First-principles data

DFT-LDA run on rock salt GaN with Y on 4.17% of the cation sites, stress-free, one quasi-random Ga46Y2N48 cell (remark: the same calculation in r2SCAN+rVV10 missed its lab check) finished: relative energy with respect to the wurtzite phase = 799.9 meV per formula unit
r²SCAN+rVV10 run on zb-ZnO:Mg with Mg on 41.7% of cation sites, stress-free, one quasi-random Zn28Mg20O48 cell (remark: not checked against measurements) finished: relative energy with respect to the wurtzite phase = 31.7 meV per formula unit
DFT (PBEsol) run on Sr-doped rocksalt ZnO with 8.33% of the cation sites substituted, stress-free, one quasi-random Zn44Sr4O48 cell (remark: the same calculation in r2SCAN+rVV10 missed its lab check) finished: relative energy with respect to the wurtzite phase = 205.7 meV per formula unit
r²SCAN+rVV10 run on Be-doped rocksalt Zn0.67Mg0.33O with 8.33% of the cation sites substituted, stress-free, one quasi-random Zn28Mg16Be4O48 cell (remark: this method missed its lab check) finished: relative energy with respect to the wurtzite phase = 73.1 meV per formula unit
HSE06 on r²SCAN+rVV10 geometries run on rock salt AlN with Ca on 25% of the cation sites and Zr on 25% of the cation sites, stress-free, one quasi-random Al24Ca12Zr12N48 cell (remark: the same calculation in r2SCAN+rVV10 missed its lab check) finished: relative energy with respect to the wurtzite phase = 107.7 meV per formula unit
DFT (r2SCAN) run on ytterbium-doped GaN, hexagonal BN-like polymorph with planarity enforced, 4.17% cation-site doping, stress-free, one quasi-random Ga46Yb2N48 cell (remark: not checked against measurements) finished: relative energy with respect to the wurtzite phase = 460.5 meV per formula unit
HSE06 on r²SCAN+rVV10 geometries run on zinc blende AlN co-doped with 16.7% Zn and 16.7% Si on the cation sites, stress-free, one quasi-random Al32Zn8Si8N48 cell (remark: not checked against measurements) finished: relative energy with respect to the wurtzite phase = 5.1 meV per formula unit
DFT (PBEsol) run on zb-AlN:Y with Y on 4.17% of cation sites, stress-free, one quasi-random Al46Y2N48 cell (remark: not checked against measurements) finished: relative energy with respect to the wurtzite phase = 51.9 meV per formula unit